compound  system  functional  remark  E − E_V of amorphous La2O3 for the vertical +2 → +1 transition [eV]  reorganization energy in the final charge state, q = +2 → +1 [eV]  E − E_V of amorphous La2O3 for the vertical +1 → +2 transition [eV]  reorganization energy in the final charge state, q = +1 → +2 [eV]  configuration-coordinate difference ΔQ between the +2 and +1 charge states [amu^½ Å]
a-La2O3/a-SiO2 interface with a nearby oxygen vacancy  layer: amorphous La2O3, distance from interface 1: 6.1 Å, bonded atoms: 4 La  hybrid DFT (HSE06)  one site in one model; a nearby site is lower; a lower state of another sort isn't counted; includes a wider rearrangement of the stack; not converged with the cell's size; a lower structure may be missing; this method missed its lab check  4.09  0.82  2.35  0.92  5.8